First-principles data

With rev-vdW-DF2, we obtain for NH3 adsorbed on Ru(10-15) precovered with 2.4 Me-amd per nm² (1.69 nm² cell, Me-amd: N,N'-dimethylacetamidinate) a shortest bond from adsorbate N to surface Ru of 2.21 Å and a N-H bond length within the adsorbate of 1.03 Å.